| compound | system | method | remark | ΔE$_{ads}$ for the molecularly adsorbed state (negative = stable) [eV] |
|---|---|---|---|---|
| amorphous HfO2 with 6.7 OH per nm² | (cyclopentadienyl)tris(dimethylamido)hafnium adsorbed on a full inhibitor layer of pyrrole (bound by pyrrole + OH* → C4H4N* + H2O; 3.3 per nm²), 1.19 nm² cell | rev-vdW-DF2//r2SCAN+rVV10 | not checked against measurements; one patch of a glass that a learned potential made | -0.87 |
| clean (0001) surface of ruthenium | tetrakis(tert-butoxo)hafnium adsorbed on a full inhibitor layer of 3-hexyne (bound by hexyne → C6H9* + ½ H2; 3.2 per nm²), less one molecule per cell,, 1.57 nm² periodic slab model | rev-vdW-DF2//r2SCAN+rVV10 | not checked against measurements | -0.74 |
| amorphous SiO$_2$ with 4.1 OH/nm² | (1-ethyl-1,4-cyclohexadiene)(ethylbenzene)ruthenium adsorbed on a full inhibitor layer of acetic acid (bound by AcOH + OH* → C2H3O2* + H2O; 3.4 per nm²), 1.45 nm² periodic slab model | rev-vdW-DF2//r2SCAN+rVV10 | not checked against measurements; one patch of a glass that a learned potential made; the slab has a lower form | -0.71 |
| amorphous Al2O3 with 7.2 OH per nm² | tetrakis(dimethylamido)titanium adsorbed, 1.11 nm² cell | HSE06-D3(BJ)//r2SCAN+rVV10 | not checked against measurements; one patch of a glass that a learned potential made; the slab has a lower form | -1.57 |
| a-Si$_3$N$_4$ with 4.3 NH$_2$/nm² and 4.3 NH/nm² | RuO4 adsorbed on a full inhibitor layer of butyltrihydroxysilane (bound by Si(nBu)(OH)3 + NH2* → SiC4H11O3* + NH3; 3.4 per nm²), 1.16 nm² periodic slab model | HSE06-D3(BJ)//r2SCAN+rVV10 | not checked against measurements; one patch of a glass that a learned potential made; the slab has a lower form | -0.41 |
| bare W(110) | tricarbonyl(trimethylenemethane)ruthenium adsorbed on a full inhibitor layer of butanal (bound by butanal → C4H7O* + ½ H2; 4.0 per nm²), 1.48 nm² cell | rev-vdW-DF2//r2SCAN+rVV10 | not checked against measurements | -0.32 |
| clean (110) surface of molybdenum | MoOCl4 adsorbed on a full inhibitor layer of butylphosphonic acid (bound by BuPO3H2 → PC4H10O3* + ½ H2; 5.9 per nm²), 1.54 nm² periodic slab model | r2SCAN+rVV10 | not checked against measurements; the adsorbed precursor is ionized, so this holds only at about one per cell | -1.95 |
| TiN(111) ending in a complete oxygen layer at the would-be nitrogen sites, with every third O atom bonded to H | TiCl4 adsorbed, 0.93 nm² periodic slab model | RPBE//r2SCAN+rVV10 | not checked against measurements | 0.60 |